First-principles data

According to r2SCAN, α-Sr₂VO₄ has a net magnetic moment of 0.14 μB/atom.

According to PBEsol, NaBa4Bi3O in I4/mcm has a calculated band gap of 0.31 eV.

According to PET-OMAD-S (machine-learned potential), In₆P₃As₂Sb in P4̄m2 (external pressure of 4 GPa) has a volume of 26.1 Å³/atom.

According to PBEsol, ordered In₀.₂Ga₀.₈N in R3m has a volume of 12.4 Å³/atom.